{"formula": "4H-silicon carbide", "sg": "P6₃mc", "case": "beryllium dopant on a silicon site, 4H polytype, charge 0, spin 1, on the hexagonal site of Si, about Cs symmetry, nucleus: C with 4 Si at 1.89 to 1.91 Å, 3.01 Å from the atom with the most spin, mean of 2 alike", "xc": "r2SCAN on HSE06 geometries", "remark": "in a test radical the isotropic part was over 25% off the all-electron value", "isotropic ¹³C hyperfine coupling constant [MHz]": 6.64, "axial component b of the carbon-13 hyperfine tensor (A∥ = a + 2b) [MHz]": 3.44}